When a Pb atom occupying a Hf lattice site in monoclinic hafnium oxide (most stable geometry for each charge state) is calculated with r²SCAN (remark: not checked against measurements), the relaxation volume in charge state -2 with the Fermi level at the valence band maximum is 17.4 Å3, the relaxation volume for q = -2, EF at the CBM is 15.7 Å3, the biaxial strain coefficient of the formation energy ((001) plane, tensile strain positive) in charge state -2, Fermi energy at the valence-band maximum is -339 meV/% and the dE^f/dε under [100] uniaxial tension, charge state -2, EF = EV is -172 meV/%.

We ran HSE on an interstitial B atom in 4H-silicon carbide (most stable geometry for each charge state) (remark: not checked against measurements) and found that its relaxation volume in charge state +2 with the Fermi level at the valence band maximum is 2.6 Å3, its relaxation volume for q = +2, EF at the CBM is 3.4 Å3, its biaxial strain coefficient of the formation energy ((001) plane, tensile strain positive) in charge state +2, Fermi energy at the valence-band maximum is -52 meV/% and its dE^f/dε under [100] uniaxial tension, charge state +2, EF = EV is -21 meV/%.

We ran HSEsol on a Mg atom occupying an Al lattice site in α-alumina (most stable geometry for each charge state) (remark: not checked against measurements) and found that its V_rel (q = 0) is 5.1 Å3.

When the complex formed by an interstitial H atom and a N vacancy in 2H-aluminum nitride (most stable geometry for each charge state) is calculated with HSE (remark: not checked against measurements), the V_rel (q = 0) is 1.6 Å3, the biaxial strain coefficient of the formation energy, (001) plane, tensile strain positive, charge state q = 0 is -18 meV/%, the dE_f/dε for uniaxial stress ∥ [100] (ε > 0 in tension, q = 0, min. over orientations) is -14 meV/% and the dE_f/dε for uniaxial stress ∥ [100] (ε > 0 in tension, q = 0, max. over orientations) is -2 meV/%.